Simulation summary

formula, symmetry, functional, remark, ΔE_mix vs. P4/mmm HfPt2Ni and P4/mmm ZrPt2Ni [meV atom⁻¹]
HfZrPt4Ni2, I4/mmm, WC, doubtful: it includes the strain energy of another functional's geometry, 0.781